- Cu2CdSnTe4 in I-42m: r2SCAN enthalpy of formation -0.28 eV atom⁻¹
- monoclinic Bi₄SnTe₄ in C2/m: LDA (remark: doubtful: it includes the strain energy of another functional's geometry) enthalpy of formation -0.10 eV atom⁻¹
- Nb2Ru in I4/mmm: PET-OMAD-S (machine-learned potential) enthalpy of formation -0.17 eV atom⁻¹
- tetragonal AlF₆Na₃ in I4/mmm: vdW-DF-cx enthalpy of formation -3.25 eV atom⁻¹; vs experiment: AlF6Na3 (monoclinic, P21/c): formation enthalpy = -3317 kJ/mol (298.15 K)
- orthorhombic Ag₂GeHgS₂Te₂ in Aem2: WC (remark: doubtful: it includes the strain energy of another functional's geometry) enthalpy of formation -0.11 eV atom⁻¹
- tetragonal NbPtRu₂ in P4/mmm: LDA (remark: doubtful: it includes the strain energy of another functional's geometry) enthalpy of formation -0.41 eV atom⁻¹
- tetragonal NiSiSm in I4₁md: SevenNet-0 (machine-learned potential) enthalpy of formation -0.78 eV atom⁻¹
- tetragonal AlMg₆Zn in P4/mmm: r2SCAN enthalpy of formation 0.00 eV atom⁻¹
- orthorhombic AgIn₅Y₆ in Cmmm: PET-MAD-S 1.6 (machine-learned potential) enthalpy of formation -0.58 eV atom⁻¹
- orthorhombic GaU in Cmmm, relaxed from Cmcm: PBEsol enthalpy of formation 0.11 eV atom⁻¹
- ScRu2 in Fd-3m: HSE06 enthalpy of formation -0.39 eV atom⁻¹
- TiGa2 in Cmmm: vdW-DF3-opt1 (remark: doubtful: it includes the strain energy of another functional's geometry) enthalpy of formation -0.47 eV atom⁻¹